{"compound": "HF2⁻ attack on a Si(OSiH3)(OH)2-OSiH3 cluster representing SiO2 with Si–O bond rupture in aqueous medium", "system": "associative pathway, 2 additional explicit waters, etchant concentration 1 mol/L", "method": "LC-ωPBE-D3(BJ)/SMD//B3LYP-D4", "remark": "this method missed its lab check; the change with temperature is unreliable", "log10 of the Eyring rate constant per bond (s⁻¹) at 80 °C and 1 M etchant": 3.8}
{"compound": "the reaction Ir(Me-amd)(CO)2* → Ir(CH3NC(CH3)NCH2)(CO)2* + H* on Ir(111) precovered with 6.2 CN per nm²", "system": "1.61 nm² cell, Me-amd: N,N'-dimethylacetamidinate", "method": "rev-vdW-DF2", "remark": "this method puts whole depositions too far uphill; the layer rearranges into a higher form than its reference, and a lower one may exist; the search may have missed a lower arrangement of the layer", "ΔE_rxn (species adsorbed separately) [eV]": 0.96}